Relaxed structures from a DFT study of Sn on Zn's site at the threading mixed (a+c) dislocation in ZnO (P63mc)

They can include metastable forms and reference structures, such as a clean host or a free molecule. Learned potentials proposed many of the starting structures, and made any amorphous part.

The defect in the dipole's cell (O336SnZn335), relaxed in r2SCAN:
672
Lattice="19.4025 -19.5811 2.2742 19.1206 19.5811 -3.3933 0 0 10.4225" pbc="T T T"
O 17.09 12.113 -2
O 23.561 12.129 -1.96
O 15.592 15.005 -1.962
O 21.902 9.299 -1.886
O 20.344 12.109 -1.861
Zn 28.374 7.475 -1.754
O 18.887 14.927 -1.815
O 22.133 14.939 -1.801
Zn 13.799 10.293 -1.662
Zn 26.749 10.246 -1.595
O 17.651 17.732 -1.612
O 20.868 17.724 -1.603
Zn 15.398 7.347 -1.508
Zn 15.44 13.09 -1.462
Zn 26.893 4.731 -1.351
Zn 25.171 7.475 -1.404
Zn 16.985 10.225 -1.41
Zn 23.546 10.27 -1.353
Zn 25.201 13.066 -1.383
Zn 18.685 7.383 -1.292
Zn 21.959 7.422 -1.251
Zn 20.274 10.228 -1.278
Zn 18.682 13.041 -1.286
Zn 21.981 13.063 -1.259
Zn 17.233 15.84 -1.185
Zn 20.516 4.641 -1.089
Zn 23.746 4.66 -1.131
Zn 20.509 15.842 -1.12
Zn 35.742 0.909 -0.98
Zn 32.539 1.286 -0.959
Zn 28.883 2.088 -1.026
Zn 25.756 1.9 -0.902
Zn 19.265 18.631 -0.895
Zn 19.356 1.887 -0.819
Zn 22.56 1.884 -0.827
Zn 30.662 -0.537 -0.745
O 32.903 4.764 -0.662
Zn 21.329 -0.903 -0.486
Zn 24.529 -0.899 -0.515
Zn 27.702 -0.845 -0.53
O 8.455 1.942 -0.518
O 11.655 1.882 -0.535
Zn 34.594 3.755 -0.435
O 7.22 4.708 -0.291
Zn 26.582 -3.671 -0.171
Zn 13.011 0.553 -0.219
O 31.693 -4.398 -0.138
O 10.551 4.624 -0.13
O 9.027 7.479 -0.089
Zn 29.868 -3.544 0.021
Zn 3.65 0.925 0.028
Zn 6.85 0.937 0.011
Zn 10.029 0.876 -0.003
O 29.881 4.76 0.035
Zn 28.38 -6.428 0.149
O 10.687 10.324 0.051
Zn 17.03 -3.753 0.15
Zn 5.586 3.738 0.242
O 12.302 7.387 0.165
O 28.274 7.526 0.211
Zn 8.833 3.716 0.303
O 13.854 10.313 0.333
Zn 31.582 3.962 0.434
O 13.953 4.4 0.351
Zn 7.362 6.543 0.431
O 26.677 10.294 0.372
Zn 31.609 -6.318 0.462
Zn 12.121 3.568 0.511
O 15.464 7.36 0.491
O 15.494 13.124 0.528
O 12.345 -4.736 0.644
O 26.857 4.704 0.614
Zn 10.59 6.468 0.599
Zn 29.95 6.617 0.63
O 25.126 7.483 0.564
O 17.027 10.243 0.58
O 23.508 10.293 0.622
O 25.135 13.119 0.59
Zn 15.579 -6.583 0.689
O 33.83 -1.723 0.668
O 18.713 7.384 0.698
O 21.956 7.427 0.73
O 20.278 10.243 0.739
O 18.702 13.074 0.702
O 21.951 13.097 0.723
O 10.743 -7.499 0.81
O 17.244 4.535 0.781
O 23.75 4.631 0.844
Zn 12.215 9.28 0.79
Zn 28.352 9.374 0.827
O 17.256 15.899 0.806
Zn 33.318 -3.637 0.867
O 28.961 1.967 0.947
O 20.534 4.611 0.897
Zn 13.811 6.318 0.936
O 20.492 15.892 0.864
Zn 14.047 -3.928 1.048
O 35.757 1.003 1.004
O 32.569 1.356 1.013
Zn 13.782 12.206 0.959
O 25.794 1.842 1.081
Zn 26.79 6.59 1.098
Zn 15.363 9.259 1.073
Zn 25.156 9.345 1.149
O 19.234 18.696 1.084
O 7.593 -7.475 1.203
Zn 12.426 -6.598 1.228
O 9.296 -4.695 1.219
O 30.618 -0.563 1.208
O 16.168 1.707 1.183
O 19.378 1.819 1.168
O 22.588 1.834 1.157
Zn 28.501 3.841 1.172
Zn 18.605 9.272 1.179
Zn 21.949 9.304 1.216
Zn 17.041 12.119 1.218
Zn 20.331 12.156 1.233
Zn 15.549 14.966 1.244
Zn 17.05 6.448 1.257
Zn 23.603 6.516 1.339
Zn 23.585 12.146 1.275
Zn 10.826 -9.352 1.411
O 27.72 -0.93 1.442
Zn 35.487 -0.918 1.402
Zn 15.569 3.609 1.355
Zn 20.343 6.501 1.394
Zn 18.86 14.922 1.402
Zn 22.123 14.94 1.424
O 6.2 -4.635 1.484
O 11.327 -1.955 1.518
O 21.347 -0.973 1.497
O 24.556 -0.965 1.465
Zn 25.38 3.725 1.486
O 34.527 3.88 1.521
O 14.921 -1.389 1.554
O 18.124 -1.033 1.559
Zn 32.501 -0.633 1.576
Zn 18.893 3.707 1.558
Zn 22.165 3.717 1.588
Zn 17.631 17.683 1.612
Zn 20.844 17.697 1.625
Zn 9.259 -6.579 1.715
O 8.164 -1.824 1.66
O 12.967 0.578 1.737
Zn 10.949 -3.844 1.769
O 23.357 -3.757 1.782
O 26.624 -3.75 1.82
O 4.961 -1.827 1.755
Zn 27.458 0.997 1.787
Zn 30.692 1.491 1.788
Zn 34.226 1.963 1.81
O 20.136 -3.768 1.863
Zn 17.823 0.892 1.927
Zn 20.998 0.932 1.9
Zn 24.217 0.941 1.863
O 20.134 -14.888 2.038
O 23.355 -14.88 1.956
O 21.904 -6.55 2.034
O 25.148 -6.537 2.004
O 29.957 -3.648 2.026
O 3.671 0.966 2.009
O 6.876 0.986 1.99
O 10.046 0.95 1.97
O 21.899 -12.114 2.114
O 25.147 -12.094 2.08
O 23.568 -9.325 2.099
O 26.831 -9.297 2.138
O 28.42 -6.472 2.137
O 16.967 -3.89 2.111
Zn 7.829 -3.711 2.097
Zn 14.852 0.621 2.105
O 20.34 -9.344 2.212
O 18.692 -6.598 2.23
Zn 4.634 -3.709 2.24
Zn 22.969 -1.859 2.21
Zn 26.172 -1.845 2.205
Zn 29.401 -1.723 2.169
O 5.609 3.783 2.226
Zn 19.843 -18.684 2.343
O 16.976 -14.83 2.251
O 18.689 -12.094 2.293
Zn 19.769 -1.868 2.274
Zn 13.047 -1.46 2.34
Zn 9.827 -0.974 2.346
O 31.387 3.669 2.282
O 8.874 3.781 2.293
Zn 16.585 -1.981 2.374
Zn 6.587 -0.915 2.431
O 7.383 6.581 2.413
Zn 21.766 -15.873 2.545
O 17.112 -9.335 2.491
O 31.672 -6.32 2.465
Zn 21.771 -4.65 2.527
Zn 24.991 -4.63 2.495
Zn 3.358 -0.927 2.479
O 12.202 3.669 2.515
O 15.481 -12.082 2.635
Zn 28.284 -4.545 2.612
Zn 33.057 4.64 2.596
O 10.63 6.502 2.587
O 29.863 6.519 2.597
Zn 18.58 -15.897 2.671
Zn 23.535 -13.053 2.678
Zn 25.201 -10.232 2.731
Zn 23.54 -7.443 2.676
Zn 26.78 -7.402 2.712
O 15.488 -6.551 2.653
Zn 18.633 -4.7 2.71
Zn 11.731 1.736 2.684
Zn 2.071 1.861 2.733
Zn 5.28 1.889 2.703
Zn 8.491 1.876 2.713
Zn 20.323 -13.074 2.779
Zn 21.982 -10.265 2.775
Zn 28.434 -10.224 2.831
Zn 20.352 -7.474 2.797
O 12.259 9.28 2.786
O 28.275 9.307 2.793
O 13.919 -9.311 2.913
Zn 30.025 -7.351 2.911
O 13.848 -3.671 2.902
O 33.397 -3.563 2.874
Zn 7.236 4.679 2.934
O 13.866 6.314 2.939
Zn 17.152 -13.041 3.035
Zn 18.781 -10.257 2.969
Zn 31.582 -4.396 3.043
O 13.847 12.195 2.961
O 12.312 -12.055 3.118
Zn 17.165 -7.473 3.094
O 28.366 3.695 3.14
Zn 10.53 4.58 3.081
O 26.713 6.51 3.067
Zn 9.002 7.475 3.13
O 15.411 9.235 3.071
O 25.105 9.301 3.12
O 12.334 -6.509 3.195
Zn 15.505 -4.663 3.201
O 18.623 9.243 3.237
O 17.093 12.109 3.216
O 15.591 15.006 3.249
Zn 15.594 -10.251 3.321
Zn 30.06 4.688 3.283
O 17.085 6.406 3.251
O 23.563 6.465 3.317
O 21.934 9.282 3.27
Zn 10.64 10.332 3.267
O 23.558 12.128 3.252
O 20.347 12.152 3.292
O 10.739 -9.284 3.377
O 35.456 -0.849 3.379
O 15.631 3.526 3.362
O 20.343 6.476 3.382
Zn 12.23 7.374 3.374
O 18.885 14.944 3.395
O 22.134 14.958 3.406
Zn 13.993 -13.001 3.483
O 32.426 -0.591 3.539
O 25.304 3.639 3.46
Zn 13.831 4.392 3.532
Zn 28.381 7.471 3.458
Zn 13.78 10.292 3.549
Zn 14.007 -7.47 3.561
O 18.903 3.648 3.551
O 22.131 3.654 3.571
Zn 26.767 10.243 3.616
O 17.649 17.741 3.598
O 20.867 17.733 3.608
O 9.17 -6.504 3.682
O 10.806 -3.707 3.732
Zn 15.384 7.338 3.705
Zn 15.431 13.093 3.747
Zn 12.416 -10.221 3.778
O 24.146 0.857 3.845
O 27.365 0.894 3.776
O 30.609 1.34 3.758
O 34.22 2.092 3.785
Zn 25.186 7.467 3.811
Zn 16.918 10.232 3.812
Zn 25.212 13.07 3.826
Zn 12.515 -4.676 3.894
Zn 33.817 -1.853 3.88
O 17.782 0.82 3.905
O 20.952 0.858 3.88
Zn 26.899 4.727 3.861
Zn 18.658 7.317 3.941
Sn 20.264 10.226 3.896
Zn 23.613 10.278 3.869
Zn 18.641 13.093 3.941
Zn 17.192 4.567 3.991
Zn 21.983 7.365 3.979
Zn 22.027 13.108 3.976
Zn 17.224 15.855 4.027
Zn 10.848 -7.453 4.057
O 7.739 -3.632 4.069
O 14.772 0.564 4.064
Zn 20.515 4.631 4.12
Zn 23.755 4.649 4.082
Zn 20.509 15.855 4.096
O 4.581 -3.65 4.217
O 22.921 -1.928 4.189
O 26.13 -1.922 4.184
O 29.318 -1.876 4.159
Zn 35.741 0.911 4.23
Zn 28.884 2.087 4.187
O 19.857 -18.632 4.325
O 19.718 -1.941 4.252
O 12.96 -1.329 4.303
O 9.736 -0.881 4.333
Zn 32.539 1.288 4.252
Zn 25.758 1.897 4.31
Zn 19.263 18.637 4.318
Zn 7.648 -7.456 4.447
O 16.587 -2.11 4.351
O 6.517 -0.841 4.411
Zn 16.149 1.836 4.397
Zn 19.355 1.885 4.393
Zn 22.56 1.883 4.385
O 21.774 -15.827 4.525
Zn 9.334 -4.719 4.468
O 21.712 -4.694 4.501
O 24.963 -4.67 4.478
O 3.31 -0.866 4.459
Zn 30.662 -0.537 4.466
O 32.901 4.765 4.549
O 18.569 -15.831 4.646
O 28.292 -4.595 4.611
O 23.537 -13.018 4.655
O 21.957 -10.248 4.748
O 25.204 -10.215 4.712
O 23.516 -7.451 4.653
O 26.793 -7.41 4.699
O 18.536 -4.761 4.676
Zn 6.204 -4.645 4.723
Zn 21.328 -0.903 4.725
Zn 24.529 -0.9 4.696
Zn 27.703 -0.847 4.682
O 2.025 1.916 4.711
O 5.239 1.943 4.682
O 8.456 1.943 4.693
O 11.656 1.882 4.677
O 20.302 -13.035 4.753
O 28.464 -10.21 4.82
O 20.291 -7.487 4.766
Zn 11.248 -2.077 4.76
Zn 14.89 -1.312 4.786
Zn 18.108 -0.925 4.783
Zn 34.593 3.757 4.777
O 18.727 -10.247 4.937
O 30.082 -7.355 4.912
Zn 8.13 -1.871 4.891
O 7.221 4.709 4.92
O 17.1 -12.999 4.999
Zn 23.337 -3.692 5.009
Zn 26.581 -3.672 5.04
Zn 4.936 -1.855 4.985
Zn 13.011 0.552 4.993
Zn 18.278 -17.731 5.091
O 17.071 -7.511 5.061
O 31.693 -4.399 5.073
Zn 20.139 -3.688 5.096
O 10.553 4.625 5.082
O 9.029 7.48 5.123
Zn 23.394 -14.91 5.19
Zn 25.134 -6.485 5.235
O 15.344 -4.775 5.155
Zn 29.868 -3.544 5.233
Zn 3.649 0.926 5.239
Zn 6.851 0.938 5.222
Zn 10.03 0.878 5.209
O 29.878 4.762 5.246
Zn 20.199 -14.926 5.277
Zn 25.154 -12.094 5.311
O 15.51 -10.272 5.287
Zn 23.579 -9.298 5.334
Zn 21.914 -6.496 5.27
O 10.692 10.324 5.263
O 13.894 -13.05 5.446
Zn 21.937 -12.117 5.353
Zn 26.813 -9.274 5.365
Zn 28.379 -6.428 5.361
Zn 17.03 -3.755 5.362
O 12.305 7.388 5.377
O 28.27 7.528 5.423
Zn 17.075 -14.89 5.498
Zn 18.761 -12.11 5.537
Zn 20.38 -9.32 5.455
O 13.896 -7.522 5.525
Zn 18.733 -6.543 5.475
Zn 5.586 3.739 5.453
Zn 8.834 3.717 5.515
O 13.864 10.312 5.545
Zn 31.579 3.964 5.645
O 13.956 4.401 5.563
Zn 7.363 6.544 5.642
O 26.667 10.295 5.582
O 12.323 -10.274 5.742
Zn 17.184 -9.346 5.735
Zn 31.607 -6.318 5.673
Zn 12.123 3.569 5.724
O 15.468 7.36 5.702
O 15.504 13.118 5.736
O 26.854 4.706 5.826
Zn 10.592 6.469 5.811
Zn 29.947 6.62 5.842
O 25.121 7.485 5.776
O 17.057 10.23 5.788
O 23.482 10.282 5.829
O 25.126 13.114 5.797
Zn 15.577 -12.133 5.88
Zn 15.579 -6.585 5.901
O 12.343 -4.737 5.855
O 33.83 -1.723 5.88
O 18.716 7.404 5.914
O 21.954 7.445 5.943
O 20.284 10.241 5.928
O 18.724 13.057 5.914
O 21.936 13.084 5.939
O 10.744 -7.502 6.022
O 17.248 4.54 5.992
Zn 12.222 9.282 6.004
Zn 28.345 9.376 6.041
O 17.26 15.893 6.016
Zn 33.316 -3.636 6.078
O 20.535 4.616 6.104
O 23.747 4.635 6.056
O 20.494 15.887 6.078
Zn 14.01 -9.361 6.159
O 35.755 1.007 6.215
O 32.568 1.357 6.225
O 28.96 1.968 6.159
Zn 13.813 6.319 6.15
Zn 13.787 12.206 6.173
Zn 14.047 -3.932 6.259
O 25.794 1.843 6.293
Zn 26.787 6.592 6.313
Zn 15.372 9.259 6.294
O 19.234 18.693 6.297
Zn 12.424 -12.12 6.365
O 7.596 -7.479 6.413
Zn 12.427 -6.599 6.439
O 9.296 -4.696 6.431
O 30.617 -0.563 6.418
O 16.168 1.709 6.396
O 19.379 1.821 6.379
O 22.587 1.836 6.368
Zn 28.499 3.842 6.384
Zn 25.148 9.346 6.37
Zn 17.049 12.113 6.436
Zn 17.052 6.449 6.481
Zn 23.581 12.138 6.496
Zn 15.552 14.961 6.458
Zn 10.832 -9.353 6.624
Zn 35.484 -0.912 6.614
Zn 15.572 3.611 6.57
Zn 20.345 6.503 6.614
Zn 23.602 6.516 6.562
Zn 18.583 9.257 6.552
Zn 21.975 9.29 6.584
Zn 20.333 12.178 6.604
Zn 18.862 14.917 6.622
Zn 22.124 14.935 6.647
O 6.199 -4.633 6.695
O 11.327 -1.956 6.73
O 21.347 -0.972 6.708
O 24.556 -0.964 6.676
O 27.72 -0.929 6.653
Zn 25.378 3.726 6.7
O 34.525 3.882 6.733
O 14.922 -1.387 6.766
O 18.125 -1.031 6.771
Zn 32.5 -0.633 6.788
Zn 18.896 3.71 6.774
Zn 22.163 3.719 6.803
Zn 17.632 17.678 6.825
Zn 20.845 17.694 6.838
Zn 9.262 -6.579 6.926
O 8.165 -1.823 6.872
O 12.967 0.578 6.948
Zn 10.95 -3.845 6.981
O 23.357 -3.757 6.993
O 26.625 -3.75 7.031
O 4.962 -1.819 6.966
Zn 27.458 0.997 6.999
Zn 30.691 1.491 6.999
Zn 34.224 1.966 7.022
O 18.226 -17.663 7.068
O 20.136 -3.767 7.074
Zn 17.824 0.893 7.139
Zn 20.998 0.932 7.112
Zn 24.216 0.941 7.075
O 20.134 -14.887 7.249
O 23.355 -14.879 7.168
O 21.904 -6.55 7.245
O 25.149 -6.537 7.215
O 29.958 -3.648 7.238
O 3.671 0.969 7.22
O 6.877 0.988 7.201
O 10.047 0.951 7.181
O 21.899 -12.114 7.325
O 25.147 -12.094 7.292
O 23.569 -9.325 7.31
O 26.832 -9.297 7.35
O 28.422 -6.472 7.348
O 16.967 -3.89 7.322
Zn 7.831 -3.71 7.309
Zn 14.852 0.621 7.317
O 20.339 -9.344 7.424
O 18.692 -6.598 7.441
Zn 22.969 -1.859 7.422
Zn 26.172 -1.846 7.416
Zn 29.401 -1.723 7.381
O 5.609 3.785 7.437
O 16.975 -14.829 7.462
O 18.689 -12.093 7.504
Zn 4.641 -3.697 7.453
Zn 19.77 -1.868 7.486
O 31.384 3.672 7.493
O 8.876 3.782 7.504
Zn 19.842 -18.683 7.554
Zn 16.586 -1.98 7.585
Zn 13.048 -1.461 7.552
Zn 9.828 -0.973 7.558
Zn 6.589 -0.911 7.643
O 7.385 6.582 7.625
O 17.111 -9.335 7.702
O 31.676 -6.321 7.677
Zn 21.771 -4.65 7.738
Zn 24.992 -4.63 7.706
Zn 3.359 -0.922 7.691
O 12.206 3.671 7.727
Zn 21.765 -15.872 7.757
O 15.48 -12.081 7.846
Zn 28.285 -4.545 7.824
Zn 33.055 4.642 7.808
O 10.634 6.504 7.798
O 29.859 6.522 7.809
Zn 18.579 -15.896 7.882
Zn 23.536 -13.053 7.889
Zn 25.202 -10.231 7.943
Zn 23.54 -7.442 7.887
Zn 26.781 -7.402 7.923
O 15.487 -6.55 7.865
Zn 18.633 -4.7 7.921
Zn 11.732 1.737 7.895
Zn 2.071 1.864 7.945
Zn 5.281 1.89 7.915
Zn 8.492 1.877 7.925
Zn 20.323 -13.074 7.99
Zn 21.982 -10.265 7.986
Zn 28.437 -10.224 8.043
Zn 20.351 -7.473 8.009
O 12.269 9.283 7.999
O 28.266 9.312 8.006
O 13.917 -9.31 8.125
Zn 30.027 -7.35 8.123
O 13.846 -3.671 8.112
O 33.401 -3.566 8.086
Zn 7.237 4.68 8.145
Zn 17.151 -13.04 8.246
Zn 18.78 -10.256 8.181
O 13.874 6.319 8.152
O 13.849 12.198 8.173
O 12.31 -12.054 8.33
Zn 17.164 -7.473 8.306
Zn 31.584 -4.398 8.255
Zn 10.533 4.582 8.292
O 26.705 6.515 8.28
Zn 9.004 7.475 8.342
O 15.432 9.245 8.285
O 25.087 9.311 8.335
O 12.331 -6.509 8.407
Zn 15.505 -4.662 8.413
O 28.363 3.698 8.352
Zn 15.593 -10.25 8.533
Zn 30.057 4.691 8.494
O 17.102 6.422 8.467
O 23.548 6.473 8.533
O 18.668 9.277 8.511
Zn 10.647 10.332 8.477
O 10.733 -9.283 8.59
O 35.458 -0.851 8.591
O 15.641 3.535 8.575
O 20.343 6.469 8.591
Zn 12.235 7.376 8.585
Zn 13.991 -12.999 8.695
O 25.298 3.643 8.673
Zn 13.837 4.396 8.743
Zn 14.006 -7.47 8.773
O 32.426 -0.593 8.75
O 18.906 3.649 8.763
O 22.128 3.654 8.784
O 9.165 -6.505 8.893
O 10.805 -3.708 8.944
Zn 12.412 -10.22 8.99
O 27.364 0.896 8.987
O 30.609 1.34 8.969
O 34.221 2.091 8.997
Zn 12.514 -4.676 9.106
Zn 33.817 -1.855 9.091
O 17.783 0.822 9.116
O 20.952 0.857 9.092
O 24.146 0.857 9.056
Zn 17.204 4.585 9.201
Zn 10.845 -7.452 9.269
O 7.736 -3.635 9.28
O 14.773 0.568 9.276
O 4.579 -3.654 9.429
O 22.921 -1.928 9.4
O 26.13 -1.922 9.395
O 29.317 -1.876 9.371
O 19.856 -18.627 9.536
O 19.718 -1.941 9.463
O 12.961 -1.327 9.514
O 9.735 -0.882 9.544
O 16.587 -2.108 9.562
O 6.516 -0.843 9.623
Zn 16.152 1.842 9.605
O 21.774 -15.825 9.736
Zn 7.643 -7.456 9.661
Zn 9.333 -4.72 9.679
O 21.712 -4.694 9.713
O 24.963 -4.67 9.689
O 3.311 -0.868 9.67
O 28.292 -4.594 9.822
O 18.568 -15.829 9.857
O 23.537 -13.017 9.867
O 25.205 -10.214 9.923
O 23.516 -7.451 9.864
O 26.793 -7.41 9.91
O 18.536 -4.76 9.888
Zn 6.202 -4.651 9.936
O 2.025 1.915 9.922
O 5.238 1.942 9.894
O 20.302 -13.034 9.964
O 21.957 -10.247 9.959
O 28.467 -10.209 10.032
O 20.291 -7.486 9.977
Zn 11.249 -2.077 9.971
Zn 14.892 -1.308 9.997
Zn 18.109 -0.923 9.994
O 18.727 -10.246 10.149
O 30.083 -7.355 10.123
Zn 8.13 -1.873 10.103
O 17.099 -12.998 10.211
Zn 23.337 -3.692 10.221
Zn 4.936 -1.858 10.198
Zn 18.276 -17.728 10.303
O 17.07 -7.51 10.272
Zn 20.139 -3.687 10.307
Zn 23.394 -14.909 10.401
Zn 25.134 -6.485 10.447
O 15.344 -4.774 10.367
Zn 20.198 -14.925 10.488
Zn 25.155 -12.094 10.522
O 15.509 -10.271 10.498
Zn 23.58 -9.298 10.545
Zn 21.914 -6.496 10.481
Zn 21.937 -12.117 10.564
Zn 26.815 -9.274 10.576
Zn 17.074 -14.889 10.709
O 13.892 -13.048 10.658
Zn 18.76 -12.109 10.749
Zn 20.38 -9.319 10.666
O 13.895 -7.521 10.736
Zn 18.733 -6.543 10.686
Zn 17.183 -9.345 10.946
O 12.32 -10.272 10.954
Zn 15.576 -12.132 11.091
Zn 14.008 -9.361 11.37
Zn 12.421 -12.118 11.576
O 18.227 -17.664 12.279
